Simulation summary

According to PBEsol ΔSCF on r²SCAN+rVV10 geometries, a surface Hf atom (bonded to 6 O, and to S of the adsorbate; 1.9 Å below the adsorbate-free surface's top heavy atom) beside reacted H2S (split into SH (on Hf) and H (on O)) on hydroxylated monoclinic (1̄11) HfO₂ with surface densities of 2.3 × 10¹⁴ cm⁻² terminal OH, 2.3 × 10¹⁴ cm⁻² bridging OH and 2.3 × 10¹⁴ cm⁻² H₂O (surface concentration Γ = 0.76 nm⁻²) (remark: its lab check passed, but had no case like this; other products may be lower; less sure for a transition metal in a compound) has a Hf 4f7/2 CLS relative to the substrate component of 0.14 eV.